DFT results

solid Hf2(hmds)2(NMe2)4Cl2, molecular crystal, sp. gr. C2/c, Z(primitive) = 2 by rev-vdW-DF2 -> mean Hf-Cl bond length 2.655 Å, mean Hf-N bond length 2.039 Å, shortest intermolecular C-H contact 2.79 Å, shortest intermolecular H-H contact 2.23 Å, shortest intermolecular C-C contact 3.67 Å
solid Hf(C8H11)2Cl2 (C8H11 has SMILES Cc1c[c-](C)cc1C), molecular crystal, C2/c symmetry, primitive-cell Z = 2, hypothetical structure with the Zr analogue as template by rev-vdW-DF2 -> mean Hf-Cl bond length 2.426 Å, mean Hf-C bond length 2.512 Å, shortest intermolecular C-H contact 2.60 Å, shortest intermolecular Cl-H contact 2.70 Å, shortest intermolecular C-C contact 3.51 Å
solid Hf(C5H5)(NMe2)2Cl, molecular crystal, space group P21/c, 4 formula units per primitive cell, hypothetical packing copied from the Ti analogue by rev-vdW-DF2 -> mean Hf-Cl bond length 2.437 Å, mean Hf-N bond length 2.021 Å, mean Hf-C bond length 2.498 Å, shortest intermolecular Cl-H contact 2.63 Å, shortest intermolecular H-H contact 2.11 Å, shortest intermolecular C-H contact 2.71 Å